## a-HfO₂ (6.7 OH/nm²), Sn atom (bonded to 4 Cl, and to 2 O of the surface) of intact adsorbed SnCl4, at a coverage of 0.84/nm²
r2SCAN on r2SCAN+rVV10 geometries results
remark: one small patch, and a learned potential made the glass
Q_Bader of Sn (ground state): 2.26 e
final-state Bader charge of Sn, including the core-hole charge: 2.46 e
Bader electrons gained by the adsorbate upon core-hole creation (overestimates the charge transfer): 0.24